Calculated properties

crystal; case; functional; remark; 2D density of Sc(film)···Mo(electrode) close contacts [per nm²]; shortest contact distance between film Sc and electrode Mo atoms [Å]; average Sc(film)–Mo(electrode) contact distance [Å]
shorted MIM capacitor with a wurtzite Al₀.₆₇Sc₀.₃₃N(0001) dielectric and Mo(110) electrodes; 8 cation planes thick, ordered alloy with zigzag chains of the rarer cation, bcc Mo strained to fit the film, abrupt single-domain model, with Al in place of all the outermost cations at its top interface, polarized away from the top interface, at the interface that the polarization points toward; r2SCAN+rVV10; not checked against measurements; 16.9; 2.79; 3.46